Calculated properties

Q: What does r2SCAN+rVV10 give for a 5-layer stack of MoS2 in AbA BcB AbA BaB CbC stacking (registry given bottom first, anions in caps) (remark: not checked against measurements)?
A: The conduction band edge at K with respect to the vacuum level above the slab is -4.383 eV, the layer 1 contribution to the CBM (layers counted from the bottom) is 0.00 %, the layer 2 contribution to the CBM (layers counted from the bottom) is 0.00 %, the layer 3 contribution to the CBM (layers counted from the bottom) is 0.00 %, the layer 4 contribution to the CBM (layers counted from the bottom) is 0.00 % and the layer 5 contribution to the CBM (layers counted from the bottom) is 100 %.

Task: estimate the HSE06 on r2SCAN+rVV10 geometries result for a 5-layer stack of WS2 in AbA BcB CbC BcB CaC stacking (registry given bottom first, anions in caps) (remark: not checked against measurements).
Answer: conduction band edge at K with respect to the vacuum level above the slab -3.897 eV, layer 1 contribution to the CBM (layers counted from the bottom) 100 %, layer 2 contribution to the CBM (layers counted from the bottom) 0.00 %, layer 3 contribution to the CBM (layers counted from the bottom) 0.00 %, layer 4 contribution to the CBM (layers counted from the bottom) 0.00 % and layer 5 contribution to the CBM (layers counted from the bottom) 0.00 %